3C-CSi, lithium-for-carbon substitution (LiC), charge state +1, 2 unpaired electrons, off-site Li resembling a vacancy-interstitial pair, free-carrier scattering neglected, defect concentration 1 × 10²⁰ cm⁻³ / r²SCAN + T-matrix and Boltzmann transport (remark: this method missed its lab check on dopants that give free carriers; the defect's scattering is probably a little low; leaves out scattering by the defect's spin or reorientation; may not be converged in the phonon mesh; rough, as a distortion around the defect is nearly unstable) / lattice thermal conductivity reduction at 300 K: 79 % / Δ(1/κ) at 300 K: 7.4 m K/kW
cubic diamond (C), iron in an interstitial position (Feᵢ), charge +2, defect conc. 1E20 cm-3, w/o free-carrier scattering / PBEsol (partly with r²SCAN force constants) + T-matrix and Boltzmann transport (remark: the same calculation in r2SCAN missed its lab check on dopants that give free carriers; from a small supercell, whose images affect the defect strongly) / lattice thermal conductivity reduction at 300 K: 85 % / Δ(1/κ) at 300 K: 2.4 m K/kW
wurtzite GaN (space group P6₃mc), antimony-for-gallium substitution (SbGa), q = +1, spin 1/2, defects at 1×10²⁶ m⁻³, phonon-electron scattering omitted, mean over crystal directions / r²SCAN + T-matrix and Boltzmann transport (remark: this method missed its lab check on dopants that give free carriers; the defect's scattering is probably a little low; leaves out scattering by the defect's spin or reorientation) / lattice thermal conductivity reduction at 300 K: 72 % / Δ(1/κ) at 300 K: 11 m K/kW